Relaxed structures from a DFT study of Al(N(CH3)2)3Cl adsorbed on Al/Ru-terminated RuAl(110)

They can include metastable forms and reference structures, such as a clean host or a free molecule. Learned potentials proposed many of the starting structures, and made any amorphous part.

A slab (Al57C6ClH18N3Ru56), relaxed in rev-vdW-DF2 with the first 56 atoms held:
141
Lattice="14.6617 0 0 -4.8872 12.0953 0 0 0 25" pbc="T T F"
Al 3.665 0 6
Al 10.996 0 6
Ru 1.222 0.864 6
Ru 8.553 0.864 6
Al 6.109 1.728 6
Al 13.44 1.728 6
Ru 3.665 2.592 6
Ru 10.996 2.592 6
Al 1.222 3.456 6
Al 8.553 3.456 6
Ru -1.222 4.32 6
Ru 6.109 4.32 6
Al 3.665 5.184 6
Al 10.996 5.184 6
Ru 1.222 6.048 6
Ru 8.553 6.048 6
Al -1.222 6.912 6
Al 6.109 6.912 6
Ru 3.665 7.776 6
Ru 10.996 7.776 6
Al 1.222 8.639 6
Al 8.553 8.639 6
Ru -1.222 9.503 6
Ru 6.109 9.503 6
Al -3.665 10.367 6
Al 3.665 10.367 6
Ru 1.222 11.231 6
Ru 8.553 11.231 6
Al 0 0 8.116
Al 7.331 0 8.116
Ru 4.887 0.864 8.116
Ru 12.218 0.864 8.116
Al 2.444 1.728 8.116
Al 9.774 1.728 8.116
Ru 0 2.592 8.116
Ru 7.331 2.592 8.116
Al 4.887 3.456 8.116
Al 12.218 3.456 8.116
Ru 2.444 4.32 8.116
Ru 9.774 4.32 8.116
Al 0 5.184 8.116
Al 7.331 5.184 8.116
Ru -2.444 6.048 8.116
Ru 4.887 6.048 8.116
Al 2.444 6.912 8.116
Al 9.774 6.912 8.116
Ru 0 7.776 8.116
Ru 7.331 7.776 8.116
Al -2.444 8.639 8.116
Al 4.887 8.639 8.116
Ru 2.444 9.503 8.116
Ru 9.774 9.503 8.116
Al 0 10.367 8.116
Al 7.331 10.367 8.116
Ru -2.444 11.231 8.116
Ru 4.887 11.231 8.116
Al 11.002 0.005 10.202
Ru 1.222 0.866 10.21
Ru 8.548 0.862 10.209
Al 6.102 1.729 10.199
Al 13.439 1.729 10.205
Ru 3.651 2.591 10.2
Ru 10.996 2.601 10.21
Al 1.211 3.45 10.206
Al 8.552 3.451 10.219
Ru -1.224 4.324 10.206
Al 3.685 5.188 10.23
Al 10.997 5.198 10.198
Ru 1.221 6.032 10.201
Al -1.218 6.915 10.204
Ru 3.67 7.759 10.201
Ru 11 7.793 10.2
Al 1.219 8.631 10.203
Al 8.539 8.622 10.229
Ru -1.219 9.505 10.211
Ru 6.12 9.497 10.203
Al -3.655 10.376 10.208
Al 3.666 10.361 10.192
Ru 1.218 11.228 10.208
Ru 8.567 11.228 10.204
Al -1.224 12.093 10.205
Ru 6.126 4.343 10.254
Ru 8.524 6.038 10.255
Al 6.112 6.909 10.312
Al 0.009 0.003 12.345
Ru 4.87 0.861 12.293
Ru 12.229 0.876 12.301
Al 2.439 1.729 12.342
Al 9.793 1.702 12.324
Ru 7.344 2.521 12.296
Ru 0 2.582 12.31
Al 4.875 3.456 12.254
Al 12.254 3.465 12.335
Ru 2.421 4.312 12.293
Ru 9.843 4.284 12.289
Al -0.007 5.181 12.337
Ru -2.433 6.071 12.294
Al 2.394 6.915 12.285
Al 9.778 6.925 12.255
Ru -0.017 7.78 12.305
Al 4.894 8.621 12.257
Al -2.452 8.658 12.342
Ru 2.448 9.502 12.286
Ru 9.779 9.521 12.291
Al 0.004 10.362 12.343
Al 7.33 10.416 12.286
Ru -2.432 11.242 12.31
Ru 4.871 11.22 12.28
Al 2.428 12.069 12.332
Al 7.323 5.199 12.487
Ru 4.8 6.048 12.507
Ru 7.354 7.859 12.511
H 7.704 2.764 14.424
H 9.524 4.094 14.424
N 7.544 4.891 14.558
H 6.028 3.377 14.699
H 9.445 5.873 14.718
N 4.589 6.16 14.733
N 7.286 8.097 14.736
H 3.99 8.23 14.8
H 5.493 9.291 14.791
C 7.077 3.546 14.946
H 2.913 4.87 14.952
C 8.965 4.921 14.952
H 9.017 9.304 14.989
H 4.468 4.03 15.059
Al 6.465 6.392 15.13
H 2.69 7.066 15.068
H 9.351 7.569 15.07
H 6.992 10.184 15.058
C 3.953 4.954 15.329
C 3.757 7.27 15.272
C 8.622 8.332 15.347
C 6.478 9.227 15.266
H 7.212 3.364 16.028
H 9.092 4.725 16.032
H 3.926 5.034 16.431
H 3.889 7.355 16.367
H 8.544 8.364 16.45
H 6.353 9.134 16.361
Cl 6.564 6.251 17.311

A slab (Al57C6ClH18N3Ru56), relaxed in rev-vdW-DF2 with the first 56 atoms held:
141
Lattice="14.6617 0 0 -4.8872 12.0953 0 0 0 25" pbc="T T F"
Al 3.665 0 6
Al 10.996 0 6
Ru 1.222 0.864 6
Ru 8.553 0.864 6
Al 6.109 1.728 6
Al 13.44 1.728 6
Ru 3.665 2.592 6
Ru 10.996 2.592 6
Al 1.222 3.456 6
Al 8.553 3.456 6
Ru -1.222 4.32 6
Ru 6.109 4.32 6
Al 3.665 5.184 6
Al 10.996 5.184 6
Ru 1.222 6.048 6
Ru 8.553 6.048 6
Al -1.222 6.912 6
Al 6.109 6.912 6
Ru 3.665 7.776 6
Ru 10.996 7.776 6
Al 1.222 8.639 6
Al 8.553 8.639 6
Ru -1.222 9.503 6
Ru 6.109 9.503 6
Al -3.665 10.367 6
Al 3.665 10.367 6
Ru 1.222 11.231 6
Ru 8.553 11.231 6
Al 0 0 8.116
Al 7.331 0 8.116
Ru 4.887 0.864 8.116
Ru 12.218 0.864 8.116
Al 2.444 1.728 8.116
Al 9.774 1.728 8.116
Ru 0 2.592 8.116
Ru 7.331 2.592 8.116
Al 4.887 3.456 8.116
Al 12.218 3.456 8.116
Ru 2.444 4.32 8.116
Ru 9.774 4.32 8.116
Al 0 5.184 8.116
Al 7.331 5.184 8.116
Ru -2.444 6.048 8.116
Ru 4.887 6.048 8.116
Al 2.444 6.912 8.116
Al 9.774 6.912 8.116
Ru 0 7.776 8.116
Ru 7.331 7.776 8.116
Al -2.444 8.639 8.116
Al 4.887 8.639 8.116
Ru 2.444 9.503 8.116
Ru 9.774 9.503 8.116
Al 0 10.367 8.116
Al 7.331 10.367 8.116
Ru -2.444 11.231 8.116
Ru 4.887 11.231 8.116
Al 3.656 0 10.198
Al 10.994 0.001 10.206
Ru 1.207 0.865 10.203
Ru 8.552 0.873 10.209
Al 6.11 1.729 10.216
Al 13.428 1.723 10.208
Ru 10.993 2.595 10.207
Al 1.243 3.461 10.229
Al 8.55 3.47 10.198
Ru -1.222 4.305 10.202
Al 11.001 5.186 10.204
Ru 1.225 6.036 10.203
Ru 8.559 6.061 10.2
Al -1.225 6.904 10.202
Al 6.106 6.902 10.218
Ru 3.678 7.766 10.205
Ru 10.997 7.777 10.211
Al 1.226 8.636 10.194
Al 8.56 8.647 10.205
Ru -1.226 9.499 10.208
Ru 6.119 9.503 10.207
Al -3.668 10.367 10.204
Al 3.668 10.369 10.204
Ru 1.217 11.232 10.209
Ru 8.552 11.233 10.21
Ru 3.685 2.613 10.253
Ru 6.08 4.316 10.257
Al 3.657 5.175 10.294
Al 14.654 0.003 12.342
Ru 4.904 0.802 12.296
Ru 12.214 0.856 12.311
Al 2.439 1.722 12.256
Al 9.801 1.733 12.338
Ru -0.018 2.588 12.293
Ru 7.389 2.574 12.289
Al 12.214 3.451 12.337
Ru 9.79 4.338 12.294
Al -0.043 5.193 12.28
Al 7.35 5.196 12.279
Ru 12.205 6.051 12.305
Al 2.449 6.902 12.276
Al 9.772 6.925 12.342
Ru 0.001 7.778 12.285
Ru 7.348 7.796 12.287
Al -2.442 8.634 12.343
Al 4.884 8.676 12.31
Ru 2.431 9.492 12.287
Ru 9.781 9.512 12.304
Al -0.015 10.346 12.331
Al 7.335 10.373 12.347
Ru -2.465 11.224 12.295
Ru 4.897 11.238 12.301
Al 2.463 12.077 12.322
Ru 4.913 6.091 12.396
Al 4.868 3.452 12.54
Ru 2.358 4.314 12.496
H 5.296 1.001 14.263
H 7.129 2.643 14.417
N 5.041 3.103 14.664
N 2.143 4.407 14.732
H 3.619 1.503 14.805
H 0.324 3.285 14.811
C 4.689 1.7 14.928
H 0.457 5.722 14.923
Cl 4.899 6.317 14.899
H 2.041 6.541 14.949
H 1.793 2.31 15.041
H 6.762 4.334 14.961
C 6.452 3.287 15.055
C 1.336 3.281 15.27
C 1.503 5.638 15.273
Al 3.917 4.418 15.473
H 4.986 1.385 15.946
H 6.628 2.96 16.097
H 1.213 3.372 16.366
H 1.495 5.611 16.381
N 3.921 4.338 17.281
H 3.394 2.285 17.364
H 4.376 6.376 17.607
C 3.603 3.136 18.029
C 4.133 5.465 18.17
H 4.433 2.836 18.703
H 2.708 3.274 18.672
H 3.235 5.677 18.788
H 4.968 5.275 18.875

A slab (Al57C6ClH18N3Ru56), relaxed in rev-vdW-DF2 with the first 56 atoms held:
141
Lattice="14.6617 0 0 -4.8872 12.0953 0 0 0 25" pbc="T T F"
Al 3.665 0 6
Al 10.996 0 6
Ru 1.222 0.864 6
Ru 8.553 0.864 6
Al 6.109 1.728 6
Al 13.44 1.728 6
Ru 3.665 2.592 6
Ru 10.996 2.592 6
Al 1.222 3.456 6
Al 8.553 3.456 6
Ru -1.222 4.32 6
Ru 6.109 4.32 6
Al 3.665 5.184 6
Al 10.996 5.184 6
Ru 1.222 6.048 6
Ru 8.553 6.048 6
Al -1.222 6.912 6
Al 6.109 6.912 6
Ru 3.665 7.776 6
Ru 10.996 7.776 6
Al 1.222 8.639 6
Al 8.553 8.639 6
Ru -1.222 9.503 6
Ru 6.109 9.503 6
Al -3.665 10.367 6
Al 3.665 10.367 6
Ru 1.222 11.231 6
Ru 8.553 11.231 6
Al 0 0 8.116
Al 7.331 0 8.116
Ru 4.887 0.864 8.116
Ru 12.218 0.864 8.116
Al 2.444 1.728 8.116
Al 9.774 1.728 8.116
Ru 0 2.592 8.116
Ru 7.331 2.592 8.116
Al 4.887 3.456 8.116
Al 12.218 3.456 8.116
Ru 2.444 4.32 8.116
Ru 9.774 4.32 8.116
Al 0 5.184 8.116
Al 7.331 5.184 8.116
Ru -2.444 6.048 8.116
Ru 4.887 6.048 8.116
Al 2.444 6.912 8.116
Al 9.774 6.912 8.116
Ru 0 7.776 8.116
Ru 7.331 7.776 8.116
Al -2.444 8.639 8.116
Al 4.887 8.639 8.116
Ru 2.444 9.503 8.116
Ru 9.774 9.503 8.116
Al 0 10.367 8.116
Al 7.331 10.367 8.116
Ru -2.444 11.231 8.116
Ru 4.887 11.231 8.116
Al 3.681 0.006 10.214
Ru 1.238 0.867 10.204
Ru 8.555 0.855 10.223
Al 6.112 1.722 10.197
Al 13.45 1.738 10.214
Ru 3.668 2.594 10.211
Ru 11.005 2.585 10.217
Al 1.223 3.457 10.195
Al 8.551 3.455 10.206
Ru -1.22 4.326 10.21
Ru 6.097 4.318 10.207
Al 3.659 5.182 10.215
Al 10.992 5.188 10.192
Ru 1.216 6.044 10.211
Ru 8.538 6.061 10.214
Al -1.226 6.923 10.21
Al 6.107 6.91 10.231
Ru 3.653 7.77 10.2
Ru 10.986 7.795 10.221
Al 1.209 8.636 10.204
Ru -1.232 9.516 10.213
Ru 6.118 9.482 10.189
Al -3.688 10.36 10.242
Al 3.688 10.381 10.242
Ru 1.229 11.223 10.215
Ru 8.558 11.24 10.196
Al 6.089 12.083 10.237
Al 8.562 8.643 10.276
Al 4.854 8.663 12.243
Al 7.35 10.312 12.195
Al 0 0.032 12.274
Ru 4.94 0.873 12.312
Ru 12.212 0.879 12.304
Al 2.489 1.71 12.342
Al 9.751 1.751 12.301
Ru 0.051 2.617 12.299
Ru 7.313 2.563 12.3
Al 4.865 3.463 12.342
Al 12.251 3.454 12.335
Ru 2.41 4.305 12.302
Ru 9.798 4.341 12.289
Al 7.334 5.13 12.293
Al -0.027 5.212 12.342
Ru 4.881 6.036 12.309
Ru 12.187 6.05 12.292
Al 2.434 6.894 12.335
Al 9.742 6.961 12.288
Ru -0.007 7.788 12.313
Al -2.453 8.652 12.33
Ru 2.419 9.479 12.294
Al -0.008 10.382 12.343
Ru -2.44 11.238 12.294
Al 2.511 12.046 12.335
Ru 7.256 7.721 12.476
Ru 9.75 9.562 12.543
Ru 5.016 11.234 12.474
H 12.501 0.351 14.229
N 6.195 10.832 14.547
H 5.312 6.307 14.64
N 7.038 7.562 14.659
N 9.546 9.729 14.741
H 4.957 8.052 14.802
C 11.668 0.042 14.932
H 8.896 6.525 14.949
H 9.412 11.87 14.886
H 10.898 0.825 14.964
H 10.298 7.734 15.011
Al 7.622 9.378 14.953
H 7.448 5.52 15.09
C 5.661 7.269 15.1
H -3.62 11.199 15.092
H 4.419 9.786 15.163
C 7.866 6.519 15.316
H -3.188 9.026 15.292
C 9.972 11.03 15.315
H 4.333 11.548 15.282
C 10.417 8.737 15.43
C 4.995 10.677 15.429
H 12.155 0.001 15.928
H 5.612 7.152 16.2
H 7.864 6.664 16.411
H 9.828 11.032 16.411
H 10.192 8.714 16.511
H 5.286 10.623 16.492
Cl 7.525 9.492 17.161
